Simulation summary

Formula  Space group  System  Theory  Remark  Result
MgZnTe2  R3m  -0.75% isotropic strain within the (0001) plane  DD-r²SCANH  -  computed minimum vertical band gap 2.671 eV
SnGe5P6  Cm  at a pressure of 3 GPa  HSE06+D3(BJ)  -  average volume per atom 20.2 Å³/atom
LiZrIrGe  F-43m  -  HSE06  -  effective mass of electrons 0.48 m_0
Zr2Ir2BiSb  P-4m2  -  LDA (VWN)  -  effective mass of electrons 0.16 m_0
ZnIn2Se4 (zinc indium selenide)  R3m  -  vdW-DF-cx  -  K0 49 GPa
NbRuGe  P-6m2  -  PBEsol  -  K0 228 GPa
Ti6PdPt  Pm-3  +2.25% biaxial strain in the (110) plane  HISS  -  D(E) averaged from about 0.2 eV below to about 0.2 eV above EF 0.726 states/eV per atom; energy difference ΔE with respect to the unstrained lattice 8.234 meV atom⁻¹; mean in-plane stress (negative in compression) 3.571 GPa
Mg2CdZnSe4  I-42m  -  PBEsol  -  average volume per atom 25.6 Å³/atom
Gd3TiO  P-4m2  -  r2SCAN  doubtful  average volume per atom 22.8 Å³/atom
Zn6HfO8  Fm-3m  -  B1WC  -  computed minimum vertical band gap 2.648 eV
In4AlPSb4  R3m  -  r2SCAN  -  lowest zone-center optical phonon frequency (negative if imaginary) 27.63 cm-1
Ba2CaGaO  P4/mmm  -  r²SCAN+D4  doubtful: the cell and its end members may not have kept one structure  ΔH_mix relative to Ca3GaO (Pm-3m) and Ba3GaO (Pm-3m) 27.36 meV atom⁻¹
RhPtAs  F-43m  -  HSE06  doubtful: it includes the strain energy of another functional's geometry  ΔEf -0.50 eV atom⁻¹
CaAuSb  P63mc  uniaxial strain ε = -2.4% along [1-100]  HSE06  -  D(E) averaged from about 0.2 eV below to about 0.2 eV above EF 0.029 states/eV per atom; energy difference ΔE with respect to the unstrained lattice 4.776 meV atom⁻¹; applied uniaxial stress (σ > 0 for tension) -2.501 GPa
Cu3Sb  P63/mmc  -  r2SCAN  -  crystal density 8.898 g/cm³; mean nearest-neighbour (NN) spacing 2.608 Å; lattice parameter a 5.641 Å; cell parameter along the c axis 4.231 Å; average distance from the Sb site to its 12 nearest neighbors 2.795 Å
InGa3Al4Sb8  R3m  -  BLYP  doubtful: it includes the strain energy of another functional's geometry  ΔEf -0.26 eV atom⁻¹